rev-vdW-DF2 run on splitting of surface-bound SiHCl3 into adsorbed SiHCl2 and one chlorine adatom on the silicon-terminated (10-12) face of NbSi2 precovered with 11.7 fluorine atoms per square nanometer, 1.53 nm² cell (remark: the layer has a lower arrangement that the search missed; the barrier may be too high, as the path starts above the reactants' lowest state; the surface itself rearranges; counts from the reactant's rearranged layer; the top may be too high, as its layer is in a higher form than the reactant's; may include a further rebuilding of the surface) finished: breaking Si-Cl bond distance at the TS = 2.33 Å, modulus of the imaginary harmonic frequency of the transition structure on a rigid slab = 121 1/cm, net Bader charge of the adsorbate at the transition state = -0.19 e, zero-point vibrational energy correction to the forward reaction barrier = -0.03 eV